PET-MAD-S 1.6 (machine-learned potential) predicts that tetragonal Cs2SnTe4Zn (space group I-42m) has a G_VRH of 10.29 GPa, a Hill-averaged Young's modulus of 25.97 GPa, an elastic tensor component C11 of 29.34 GPa, an elastic tensor component C12 of 11.43 GPa, an elastic tensor component C13 of 7.47 GPa and an elastic tensor component C33 of 56.60 GPa.

LDA (VWN) predicts that orthorhombic AsBaLi2P (space group Fmm2) (remark: doubtful: it includes the strain energy of another functional's geometry) has an enthalpy of mixing ΔH_mix from the I4/mmm end members Li2BaAs2 and Li2BaP2 of 8.120 meV per atom.

DFT-LDA gives a monoclinic CGeSi2(010) slab (space group C2/m) (film thickness 8.8 Å) a workfunction of 4.6 eV.

DFT (PBEsol) predicts that Bi(P) in monoclinic As3PRu2 (space group Pm) (1/4 substitution) has a substitution energy of 1.9 eV.

HSE06 hybrid DFT predicts that orthorhombic OZr2 (space group Pnnm) has a density of electronic states g(E) within roughly 0.2 eV on either side of the Fermi level of 0.282 states/eV per atom.

SevenNet-0 (machine-learned potential) predicts that trigonal GeSi4Sn (space group P3m1) has an elastic tensor component C44 of 20.24 GPa, a ν_H of 0.323 and a Vickers hardness (empirical model) of 3.862 GPa.

PET-OMat-S (machine-learned potential) predicts that C(i)^{×} in tetragonal CoFeSb2Ti2 (space group I-42d) (24 atoms per supercell, pure elements as reference) has a defect formation energy of 2.2 eV.

MS2 gives a rhombohedral PbSnTe2(11-20) slab (space group R3m) (film thickness 8.8 Å) a CBM depth below vacuum of 3.8 eV.

HSE06 hybrid DFT gives the (101) surface of Sr3Ti2O6 (space group I4/mmm) (11.5 Å film) a density of electronic states g(E) within roughly 0.2 eV on either side of the Fermi level of 0.249 states/eV per atom.

N12-SX gives Cu(i)^{×} in monoclinic F5LaZn (space group C2/c) (periodic cell with 28 atoms) (remark: doubtful) a calculated largest energy gap near the Fermi level of 1.884 eV.

r2SCAN meta-GGA predicts that Ge(Si) (8-fold site) in hexagonal Nb5Si4 (space group P63/mcm) (1/16 substitution) has a density of electronic states g(E) within roughly 0.4 eV on either side of the Fermi level of 0.507 states/eV per atom.

PET-OMat-S (machine-learned potential) gives Sn4SSe2Te (space group P4mm) a mean atomic volume of 29 Å^3/atom.